compound, space group, system, functional, shortest C-Al distance [Å]
CuAl2, "I4/mcm, tetragonal", "Si_Cu-C_i pair, θ phase, supercell of 96 sites, pair separation 3.22 Å, no common host neighbour, C coordinated by 4 Al", r²SCAN, 1.95
PtAl2, "Fm-3m, cubic", "interstitial C atom, another low-lying site, C displaces Pt and occupies its site, adjacent to 6 Al (host Pt off the lattice sites), 0.60 Å from the nearest ideal Pt site", r²SCAN, 2.11